DFT results

With r2SCAN meta-GGA, we obtain for CoNiGe2Si2 (space group R3m) (at 7.5 GPa) a volume of 13 Å³/atom.